Task: estimate the PET-MAD-S 1.6 (machine-learned potential) result for AlInSrF6 (P312, trigonal) (in the unit cell of CaInAlF6).
Answer: elastic constant C11 62.81 GPa, elastic constant C12 80.08 GPa, elastic constant C13 35.55 GPa, elastic constant C33 40.87 GPa and elastic constant C44 10.30 GPa